DFT results

amorphous SiO2 with 1.4 free OH groups per square nanometre, ligand transfer O* + SOCl2 → O-SOCl* + Cl*, which hands Cl to a top Si atom (originally bonded to 4 O), lateral cell area of 1.45 nm² by ωB97M-V//r²SCAN+rVV10 (remark: not checked against measurements; one patch of a glass that a learned potential made; the site is in a strained three-membered ring; the surface is metastable, as it has a lower form) => adsorption energy before reaction (negative if bound) -0.83 eV, energy of reaction, separated reactants to product -1.46 eV
amorphous InGaZnO4, O atom (neighbours Ga at 1.82 Å (which has 4 O), Zn at 1.97 Å (3 O), In at 2.09 Å (5 O); 2.41 Å from the defect) at an O vacancy (charge 0; the missing O was bonded to 1 In, 1 Ga and 1 Zn; nearest metals Zn at 1.7 Å, Ga at 1.7 Å, In at 2.5 Å, Ga at 2.6 Å and In at 2.9 Å) by r2SCAN (remark: not checked against measurements; a learned potential made the glass; includes a lasting rearrangement of the glass; with the core hole its sign may differ) => initial-state O 1s core-level binding energy shift relative to the O average in the defect-free film 0.13 eV, defect-induced initial-state shift in the O 1s binding energy of the same atom -0.62 eV